Computed values

HSE06 on r2SCAN geometries gives Be_B-doped cubic BN (F-43m) at 3.12% B-site occupancy (2.7×10^21 cm^-3) (periodic array of neutral dopants, at the undoped r2SCAN lattice, no spin-orbit coupling) (remark: this method missed its lab check) an optical effective mass (undoped host with as many holes in rigid bands) of 0.706 m_e and a unscreened plasma energy (undoped host with as many holes in rigid bands) of 2.28 eV.

TASK on r2SCAN geometries predicts that F-43m 3C-SiC with 1.56% B occupancy of the Si site (7.6×10²⁰ cm⁻³) (periodic array of neutral dopants, at the undoped r2SCAN lattice, no spin-orbit coupling) (remark: the same calculation in HSE06 missed its lab check) has an optical effective mass (undoped host with as many holes in rigid bands) of 0.654 m_e and a unscreened plasma energy (undoped host with as many holes in rigid bands) of 1.26 eV.

TASK on r2SCAN geometries gives Si3Ge (space group P-4m2) in which Bi replaces 3.12% of the Ge atoms (3.8×10²⁰ cm⁻³) (ordered alloy, periodic array of neutral dopants, at the undoped r2SCAN lattice, no spin-orbit coupling) (remark: the same calculation in HSE06 missed its lab check) an optical effective mass (undoped host with as many electrons in rigid bands) of 0.433 m_e and a unscreened plasma energy (undoped host with as many electrons in rigid bands) of 1.10 eV.

DFT (r2SCAN) gives InAlP2 (space group P-4m2) in which Si replaces 6.25% of the In atoms (6.8×10²⁰ cm⁻³) (ordered alloy, periodic array of neutral dopants, at the undoped r2SCAN lattice, no spin-orbit coupling) (remark: the same calculation in HSE06 missed its lab check) an optical effective mass (undoped host with as many electrons in rigid bands) of 0.429 m_e and a unscreened plasma energy (undoped host with as many electrons in rigid bands) of 1.48 eV.

HSE06 on r2SCAN geometries predicts that Si_B-doped cubic BN (F-43m) at 6.25% B-site occupancy (5.3×10^21 cm^-3) (periodic array of neutral dopants, at the undoped r2SCAN lattice, no spin-orbit coupling) (remark: this method missed its lab check) has an optical effective mass (undoped host with as many electrons in rigid bands) of 0.468 m_e and a unscreened plasma energy (undoped host with as many electrons in rigid bands) of 3.96 eV.

DFT (r2SCAN) predicts that BAs (F-43m) at 3.12% Ge occupancy of the B site (1.1×10²¹ Ge atoms per cm³) (periodic array of neutral dopants, at the undoped r2SCAN lattice, no spin-orbit coupling) (remark: the same calculation in HSE06 missed its lab check) has an optical effective mass (undoped host with as many electrons in rigid bands) of 0.373 m_e and a unscreened plasma energy (undoped host with as many electrons in rigid bands) of 2.06 eV.

TASK on r2SCAN geometries predicts that AlP (F-43m) with Be on 6.25% of the Al sites (1.5×10²¹ cm⁻³) (periodic array of neutral dopants, at the undoped r2SCAN lattice, no spin-orbit coupling) (remark: the same calculation in HSE06 missed its lab check) has an optical effective mass (undoped host with as many holes in rigid bands) of 0.653 m_e and a unscreened plasma energy (undoped host with as many holes in rigid bands) of 1.79 eV.

TASK on r2SCAN geometries gives InAlP2 (space group P-4m2) in which Cd replaces 6.25% of the In atoms (6.8×10²⁰ cm⁻³) (ordered alloy, periodic array of neutral dopants, at the undoped r2SCAN lattice, no spin-orbit coupling) (remark: the same calculation in HSE06 missed its lab check) an optical effective mass (undoped host with as many holes in rigid bands) of 0.646 m_e and a unscreened plasma energy (undoped host with as many holes in rigid bands) of 1.21 eV.